According to B1WC, In2SeBr4 (space group I4/mmm, #139) has an average volume per atom of 32.9 Å³/atom.